DFT results

Task: estimate the DFT (PBEsol) result for nickel platinum silicide (Ni2Pt4Si3) in Amm2.
Answer: density of states within about 0.4 eV of the Fermi level 0.290 states/eV per atom

Task: estimate the DFT (PBEsol) result for MgHf2Zr intermetallic in Pmm2.
Answer: density of states within about 0.4 eV of the Fermi level 1.032 states/eV per atom

Task: estimate the SCAN result for Hf4Tl3 intermetallic in P6/mmm.
Answer: density of states within about 0.4 eV of the Fermi level 0.334 states/eV per atom

Task: estimate the DFT (PBEsol) result for neutral N_C in ZrNbCN in R3m (28-atom cell).
Answer: density of states within about 0.4 eV of the Fermi level 0.333 states/eV per atom

Q: What does DFT-LDA give for Co2NiCu2Al5 intermetallic in P4mm?
A: The density of states within about 0.4 eV of the Fermi level is 0.416 states/eV per atom and the largest spin moment on one atom is 0.001 μB.

Q: What does DFT (PBEsol) give for MnP-type PdGe in Pnma?
A: The density of states within about 0.4 eV of the Fermi level is 0.287 states/eV per atom.

Task: estimate the DFT (PBEsol) result for Mg_Ag (next to 9 Ag, 1 Bi, 3 Sb and 1 Sr) in SrAg4SbBi in R3m (1 in 16).
Answer: density of states within about 0.4 eV of the Fermi level 0.199 states/eV per atom

Task: estimate the optB88-vdW result for iridium carbide (Ir4C) in Pm-3m.
Answer: density of states within about 0.4 eV of the Fermi level 1.201 states/eV per atom

Q: What does PW91 give for F_N (next to 4 Ta and 2 W) in tantalum tungsten nitride (TaWN2) in Pmm2 (25% F)?
A: The density of states within about 0.4 eV of the Fermi level is 0.502 states/eV per atom.

Task: estimate the RPBE result for O substituting for H (site 3 of 3) in Ba2CuH6 in Cmce (4.17% O).
Answer: density of states within about 0.4 eV of the Fermi level 0.171 states/eV per atom

Task: estimate the optB88-vdW result for S substituting for N (next to 3 V and 3 Zr) in ZrV2CN2 in P3m1 (12.5% S).
Answer: density of states within about 0.4 eV of the Fermi level 0.486 states/eV per atom

Q: What does DFT-LDA give for Sb_W in hafnium tungsten oxide (HfWO4) in Cmmm (under -1% of biaxial strain in the (001) plane ({001} on the underlying tetragonal axes), 25% Sb) (remark: doubtful)?
A: The density of states within about 0.4 eV of the Fermi level is 0.435 states/eV per atom.